DFT results

1. non-crystalline Ti-Te-O (cation ratio Ti:Te = 85:15): r2SCAN+rVV10 (remark: a learned potential made the glass; this method failed its lab check; its conductivities tend to be low) thermal conductivity at 300 K from Allen-Feldman theory 1.02 W/mK, α(300 K) 0.407 mm²/s